First-principles data

the Ti-Mo-Ga compound Ti₃MoGa₂ [P4/mmm] was studied in DFT (r2SCAN) (remark: metallic, and in good metals electrons carry most of the heat), where its Pugh's ratio B/G equals 2.72, its longitudinal sound velocity equals 5.57 km s⁻¹, its transverse wave speed c_T equals 2.77 km s⁻¹, its mean sound speed equals 3.10 km s⁻¹, its θ_Debye equals 369 K and its minimum lattice thermal conductivity κ_min equals 0.98 W m-1 K-1. the Y-Au-Zn compound Y₂AuZn₃ [Fmmm] was studied in DFT (r2SCAN), where its reflectance at a wavelength of 450 nm equals 37 %, its reflectance at a wavelength of 550 nm equals 61 %, its reflectance at a wavelength of 633 nm equals 66 % and its reflectance at a wavelength of 650 nm equals 66 %. Ca2MoF8 [C2/m] was studied in r2SCAN+U, where its compression modulus equals 38 GPa. barium tin germanide (Ba₈Sn₂Ge) [C2/m] was studied in DFT (r2SCAN), where its principal component of the electric field gradient at the tin site equals 6.69 ×10²¹ V/m², its η of the EFG at Sn equals 0.77, its principal component of the electric field gradient at the germanium site equals 3.61 ×10²¹ V/m², its η of the EFG at Ge equals 0.19, its absolute value of the nuclear quadrupole coupling constant of germanium equals 17.1 MHz and its highest-frequency Ge NQR line equals 2.84 MHz. the Mn-Pd-Cu compound MnPd₃Cu₃ [P6₃/m] was studied in DFT (r2SCAN), where its maximum ρλ over the transport axes equals 18.2 ×10⁻¹⁶ Ω m² and its current spin polarisation P equals 27 %. Within DFT (r2SCAN), Mg3In2Sn3 [C2] is found to have a CIELAB lightness L* of 92, a CIELAB a* (+ red, − green) of 0.00, a CIELAB b* of 0.00 and a C* (CIELAB color) of 1. Within DFT (r2SCAN), the Ti-Au-Zn compound Ti₃Au₂Zn₄ [C2/m] is found to have a total magnetic moment per atom of 0.00 μB per atom. sodium metathioborate (NaBS₂) [R-3c] was studied in DFT (r2SCAN), where its E(VB) − E(VB−1) equals 0.04 eV. Within DFT (r2SCAN), YSiSe3 [P21/c] is found to have a formation energy of -1.31 eV atom⁻¹. SO₂ClF [Pca2₁] was studied in r2SCAN+rVV10, where its electron effective mass m* equals 1.50 m_0. Within r2SCAN+U+rVV10, Fe(SO₄)₂ [C2/m] is found to have an occupation n_3d per Fe atom of 5.6, a normalized first moment of the occupied Fe 3d projected density of states about the VBM of -5.92 eV, an occupation n_3p per S atom of 1.2, a normalized first moment of the occupied S 3p projected density of states about the VBM of -6.01 eV, an occupation n_2p per O atom of 4.8 and a normalized first moment of the occupied O 2p projected density of states about the VBM of -2.98 eV. zirconium nickel antimonide (Zr₂NiSb₂) [P6₃/mmc] was studied in DFT (r2SCAN), where its CIELAB lightness L* equals 75, its CIELAB a* (+ red, − green) equals -3, its CIELAB b* equals 3 and its C* (CIELAB color) equals 4. Within DFT (r2SCAN), Sr2Pd6As [C2/m] is found to have a real permittivity ε′ at 633 nm of -2.8 and an ε_2 at 633 nm of 14. AcRuOsSi2 [I-4m2] was studied in DFT (r2SCAN), where its ε_2^inter(3 eV) equals 10 and its ε_2^inter(5 eV) equals 11. the Hf-Zr-Ag-Au compound HfZrAgAu [P4mm] was studied in DFT (r2SCAN), where its wavelength of the dip in reflectivity equals 630 nm and its reflectance at the dip equals 50 %. Ti₄GeC₂Bi [P-6m2] was studied in DFT (r2SCAN), where its principal component of the electric field gradient at the bismuth site equals -58.9 ×10²¹ V/m², its η of the EFG at Bi equals 0.00, its absolute value of the nuclear quadrupole coupling constant of bismuth equals 601 MHz and its highest-frequency Bi NQR line equals 100 MHz.